First-principles data

r2SCAN run on a-In-Zn-O (cation ratio In:Zn = 5:1), O atom (bonded to 3 In and 1 Zn; 2.78 Å from the defect) (the higher in shift of 2 such) at an O vacancy (charge 0; the missing O was bonded to 3 In; nearest metals In at 1.5 Å, In at 1.9 Å, In at 2.7 Å, In at 2.8 Å and Zn at 2.9 Å) (remark: not checked against measurements; a learned potential made the glass; with the core hole its sign may differ) finished: initial-state O 1s core-level shift (CLS) from the mean O binding energy in the defect-free film = 0.29 eV, ΔEB(O 1s, initial state) with respect to the same site in the defect-free cell = 0.26 eV